| Compound | Space group | Case | Theory | Remark | Near-Fermi-level density of states (DOS, window half-width ≈ 0.2 eV) [states/eV per atom] |
|---|---|---|---|---|---|
| CePt4In | F-43m | +2% biaxial strain in the (001) plane, other dimensions held | rev-vdW-DF2 | doubtful: the average over energy may be far from the value at the Fermi level itself, and can even change the other way | 1.273 |
| Hf2Nb2Si3 | C2/m, monoclinic | - | r2SCAN meta-GGA | - | 0.334 |